Calculated properties

Within DFT-r2SCAN, the WCoB (013) surface (space group Pnma) (ISPIN = 1) is found to have a surface energy of 3.72 J m⁻².

Within r²SCAN+rVV10, the Cs$_{2}$CaHgF$_{6}$ (110) surface (space group Fm$\bar{3}$m) is found to have a surface energy of 0.61 J m⁻².

Within r²SCAN+U+rVV10, the (100) face of Ni(NO$_{3}$)$_{2}$ (nickel nitrate) (space group Pa$\bar{3}$) is found to have a surface energy of 0.54 J m⁻².

Within DFT-r2SCAN, the Cu$_{2}$NiIn (021) surface (space group Cmcm) (ISPIN = 1) is found to have a surface energy of 1.34 J m⁻².

The (131) surface of Mn3Ga2Al (space group Cmmm) was studied in DFT-r2SCAN, where its surface energy equals 1.30 J m⁻².

Within r²SCAN+rVV10, the ordered Mg$_{0.5}$Hg$_{0.5}$Te (10$\bar{1}$1) surface (space group R$\bar{3}$m) (remark: perhaps lowered by a distortion) is found to have a surface energy of 0.28 J m⁻².

Within DFT-r2SCAN, the V$_{5}$B$_{12}$ (001) surface (space group C2/m) is found to have a surface energy of 1.62 J m⁻².

the ScHfFe$_{4}$ (10$\bar{1}$2) surface (space group P6$_{3}$mc) was studied in DFT-r2SCAN, where its surface energy equals 2.40 J m⁻².

the Ir$_{2}$Ga$_{2}$Sn (102) surface (space group Pcca) was studied in DFT-r2SCAN (remark: perhaps lowered by a distortion), where its surface energy equals 1.31 J m⁻².

the KSc(CO$_{3}$)$_{2}$ (110) surface (space group I$\bar{4}$2d) was studied in DFT-r2SCAN, where its surface energy equals 0.44 J m⁻².

the EuGe2-type strontium digermanide (02$\bar{2}$1) surface was studied in DFT-r2SCAN, where its surface energy equals 0.70 J m⁻².

the Ca$_{5}$In$_{2}$Pb$_{13}$ (121) surface (space group P4/m) was studied in DFT-r2SCAN, where its surface energy equals 0.53 J m⁻².